Calculated properties

With RPBE on r2SCAN geometries, we obtain for Re at an Cu site in a-Cu50Ta50 (mean over sites) (remark: the same calculation in r2SCAN missed its lab check; a learned potential made the glass; only 2 sites gave a value; sites were chosen for an easy hop of the host's atom) an activation energy of the vacancy hop relative to Cu's own (barrier difference less binding) of 0.08 eV.